Computed values

compound & case & method & remark & result \\
\hline
α-cristobalite SiO2(101) with 4.9 single silanols per nm² & etch step (*O)3Si(OH) + H2O(g) + H2O(g) → (*O)2Si(OH)2 + *OH + H2O(g) (H2O breaking the Si-O back bond, with a second H2O as the proton's relay), 1.63 nm² cell & rev-vdW-DF2//r2SCAN+rVV10 & r2SCAN+rVV10 missed its lab check on barriers; a better way to the gas may need less; a higher saddle may lie on the way & overall energy barrier, desorption included (largest energy rise from any state to any later state) 1.85 eV \\
fluorinated monoclinic HfO2(-111), with 18.3 F per nm² & ligand transfer F* + Sn(acac)2 → acac* + SnF(acac), which hands acac to a top Hf atom (originally bonded to 5 F and 3 O), 1.31 nm² cell & ωB97M-V//r2SCAN+rVV10 & r2SCAN+rVV10 missed its lab check on barriers; a lower path may exist; the starting site has a lower form; the surface is metastable, as it has a lower form & overall energy barrier, desorption included (largest energy rise from any state to any later state) 1.25 eV \\
Si(100)-(2×1):H, one H per surface dimer atom & reaction Si-H* + Hf(NEt2)4 → Si-Hf(NEt2)3* + HNEt2 (ligand exchange on a hydrogen-ended surface), 1.18 nm² cell & HSE06-D3(BJ)//r2SCAN+rVV10 & not checked against measurements; a lower path may exist & overall activation energy, largest rise from any state to a later one, with desorption included 0.65 eV \\
Rh(111) whose terrace holds 1.0 F atoms per nm² & etch step *RhF + *F → RhF2(g) (the Rh is an adatom, and takes F from the terrace), 0.99 nm² cell & rev-vdW-DF2//r2SCAN+rVV10 & not checked against measurements; a higher saddle may lie on the way; its electronic state is in doubt; r2SCAN+rVV10's magnetism here may be an artefact; the open-shell product is less sure & overall energy barrier, desorption included (largest energy rise from any state to any later state) 3.32 eV \\
outward diffusion of H at the stepped Mo(321) surface & 1.8 H atoms/nm², from its most stable site 2.15 to 4.3 Å deep to that up to 2.15 Å deep & rev-vdW-DF2 & - & energy barrier for the entire pathway, neglecting zero-point vibrational energy 0.24 eV; ZPE correction to Ea -0.04 eV; frequency factor at 300 °C 1.1e+13 s⁻¹ \\
C outdiffusion at Ir(211) (stepped surface) & 1.4 C atoms/nm², from its most stable site up to 2.15 Å deep to that on the surface & RPBE on rescaled rev-vdW-DF2 geometries & - & energy barrier for the entire pathway, neglecting zero-point vibrational energy 0.05 eV \\
Ru(0001) whose terrace holds 6.0 Cl atoms per nm² & etch step *RuOCl + *Cl → RuOCl2(g) (the Ru is an adatom, and takes Cl from the terrace), 1.01 nm² cell & RPBE//r2SCAN+rVV10 & not checked against measurements; a higher saddle may lie on the way; its electronic state is in doubt; the open-shell product is less sure; the saddle may be that of another motion & overall energy barrier, desorption included (largest energy rise from any state to any later state) 2.18 eV \\